DFT results

At the rev-vdW-DF2 level, the band of the bend of OH bonded to Si (the lower in wavenumber of 2 such; 2 modes per cell) at the reacting site before the step O-Ru(C5H5)* + HCOOH → O-Ru(O2CH)* + CpH (earlier: RuCp2 binds at O-H and loses Cp as CpH) on (101)-oriented alpha-cristobalite SiO2 with 4.9 Q3 Si-OH surface sites per nm² (1.6 nm² cell) (remark: not checked against measurements) shows an IIR per cell (E ⊥ surface) of 53 km/mol.

According to DFT (PBEsol), the band of the bend of GeH bonded to Ge and two Si (2 modes per cell) at the reacting site after the step PH3(g) → PH2* + H* (at two bonded surface atoms (bare Ge and bare Ge)) on H-terminated Si(110) (apart from the reaction site) (1.3 nm² cell) (remark: not checked against measurements; the product may have lower forms) has an IIR per cell (E ⊥ surface) of 0.9 km/mol.